Computed values

LDA run on rhombohedral Hf2Ta2C3 in R-3m, no. 166 finished: bulk modulus B0 = 269 GPa
r2SCAN run on Sc3Pt2In3 in P-62m finished: bulk modulus B0 = 102 GPa
r2SCAN run on orthorhombic La4P3Br in Cmmm, no. 65 finished: bulk modulus B0 = 70 GPa
r2SCAN run on chalcopyrite CdSnAs2 in I-42d finished: bulk modulus B0 = 55 GPa
r²SCAN+rVV10 run on monoclinic Zr4Al2S in C2/m, no. 12 finished: bulk modulus B0 = 121 GPa
PBEsol run on antiperovskite Er3TlC in Pm-3m finished: bulk modulus B0 = 90 GPa
r2SCAN run on cubic Sc3TeSe3 in I4132, no. 214 finished: bulk modulus B0 = 57 GPa
r²SCAN+rVV10 run on orthorhombic NdNiGa2 in Cmmm, no. 65 finished: bulk modulus B0 = 101 GPa
r²SCAN+U run on rhombohedral Mn2FeCr3O8 in R-3m, no. 166 finished: bulk modulus B0 = 184 GPa
r2SCAN run on monoclinic MnSbSe2Cl in C2/m, no. 12 finished: bulk modulus B0 = 29 GPa
r2SCAN run on tetragonal Ca3LaSi8 in P-4m2, no. 115 finished: bulk modulus B0 = 70 GPa
r2SCAN run on rhombohedral Zr5C4N in R-3m, no. 166 finished: bulk modulus B0 = 235 GPa
r2SCAN run on K2Mo2O7 in P-1 finished: bulk modulus B0 = 33 GPa
r2SCAN run on orthorhombic ZrTi2O in Cmmm, no. 65 finished: bulk modulus B0 = 152 GPa
r2SCAN run on tetragonal NdPtGe in I41md, no. 109 finished: bulk modulus B0 = 116 GPa
r2SCAN run on tetragonal Ba2InO3I in P4/nmm, no. 129 finished: bulk modulus B0 = 32 GPa
r2SCAN run on rhombohedral RbTbS2 in R-3m, no. 166 finished: bulk modulus B0 = 47 GPa
r2SCAN run on cubic TaMo3 in Fm-3m, no. 225 finished: bulk modulus B0 = 258 GPa
r²SCAN+rVV10 run on orthorhombic MgTi2O4 in Cmcm, no. 63 finished: bulk modulus B0 = 212 GPa
r2SCAN run on monoclinic Pd3Zn10 in Cm, no. 8 finished: bulk modulus B0 = 122 GPa
r2SCAN run on tetragonal Sc2Cu3 in I4/mmm, no. 139 finished: bulk modulus B0 = 105 GPa
r2SCAN run on tetragonal Zn2SiS4 in I-4, no. 82 finished: bulk modulus B0 = 53 GPa
r2SCAN run on tetragonal ordered InAs0.5P0.5 in P-4m2, no. 115 finished: bulk modulus B0 = 63 GPa
r2SCAN run on trigonal NiVTe2 in P-3m1, no. 164 finished: bulk modulus B0 = 62 GPa